Computed values

According to SOGGA, tetragonal GaIn$_3$P$_2$As$_2$ (P$\bar{4}$m2) has a calculated largest E$_g$ near the Fermi energy of 0.262 eV and a calculated energy separation between the highest filled and lowest empty states of 0.262 eV.
According to r²SCAN, a substitutional B impurity at the Ge site in orthorhombic GeO$_2$ (Ima2) (1 in 12) (remark: doubtful) has a calculated largest E$_g$ near the Fermi energy of 3.006 eV. Experimentally, undoped GeO2 (rutile, P42/mnm) has a band gap of 4.68 eV.
According to HSE, neutral O at an interstitial site in monoclinic ThSrK$_2$Se$_4$ (P2/m) (32-atom cell) has a calculated largest E$_g$ near the Fermi energy of 2.900 eV and a calculated energy separation between the highest filled and lowest empty states of 2.900 eV.
According to MS1, a neutral Zn monovacancy (site 1 of 6) in trigonal Zn$_6$SSe$_2$Te$_3$ (P3m1) (36-atom cell) has a calculated largest E$_g$ near the Fermi energy of 0.712 eV and a calculated energy separation between the highest filled and lowest empty states of 0.000 eV.
According to GGA-PBEsol, a substitutional C impurity at the N site (site 2 of 3) in α-P$_3$N$_5$ (C2/c) (1 in 20) has a calculated largest E$_g$ near the Fermi energy of 2.583 eV and a calculated energy separation between the highest filled and lowest empty states of 0.609 eV. Experimentally, P3N5 (amorphous) has an optical gap of 5.1 eV (film, approximate value).
According to HSEsol, CsNaC2 (Pbcm) has a calculated largest E$_g$ near the Fermi energy of 4.479 eV and a calculated energy separation between the highest filled and lowest empty states of 4.479 eV.
At the r2SCANh level, triclinic AlGa$_3$B$_{11}$P$_{15}$ (P1) shows a calculated largest E$_g$ near the Fermi energy of 1.121 eV and a calculated energy separation between the highest filled and lowest empty states of 1.121 eV.
At the HSE level, a neutral La self-interstitial in monoclinic RuLa$_2$CaO$_6$ (P2$_1$/c) (40-atom cell) (remark: doubtful) shows a calculated largest E$_g$ near the Fermi energy of 1.797 eV.